Calculated properties

TASK gives Ga2BPAs2 [Imm2] (+2% biaxial strain parallel to (001)) a calculated VBM–CBM gap of 0.8 eV.
rVV10 gives Te2SbAsCl2 [Cm] (using the Te2BiAsCl2 cell parameters) a calculated VBM–CBM gap of 0.6 eV.
PBEsol predicts that BeMgGe2P4 [I-4] has a bulk modulus B0 of 78 GPa.
PET-OMat-S (machine-learned potential) predicts that ScNi2Si3 [I4/mmm] has a cell volume per atom of 14 Å³/atom.